{"compound": "TlBi", "space_group": "Pm-3m", "method": "r2SCAN+rVV10", "volumetric mass density [g cm⁻³]": 11.44, "energy relative to the most stable decomposition products [meV atom⁻¹]": 126, "cohesive energy of the solid [eV per atom]": 2.35, "DOS at E_F [per eV per atom]": 0.56}